First-principles data

PET-OMat-S (machine-learned potential) predicts that a (11$\bar{2}$0) slab of LiFeN (lithium iron nitride) (space group P6$_{3}$mc) (5.9 Å thick) has a surface energy of 1.35 J/m2.
PET-OMat-S (machine-learned potential) predicts that a (001) slab of Ta$_{6}$Mo intermetallic (space group C2/m) (21.7 Å thick) has a surface energy of 2.69 J/m2.
DFT (LDA) gives a (10$\bar{1}$0) slab of Cd$_{3}$MgZn$_{2}$O$_{6}$ (cadmium magnesium zinc oxide) (space group P31m) (15.2 Å thick) (remark: doubtful: it includes the strain energy of another functional's geometry) a surface energy of 1.04 J/m2.
DFT (LDA) predicts that the (11-20) surface of CoNi2Si6 (space group P-3m1) (3.8 Å film) (remark: doubtful: it includes the strain energy of another functional's geometry) has a surface energy of 1.82 J/m2.